{"formula": "AgGaTeS", "sg": "Cc, No. 9", "xc": "derived from HSE06, and from the study of doping limits (r2SCAN, against HSE06's band edges)", "span between the two doping limits [eV]": 1.18}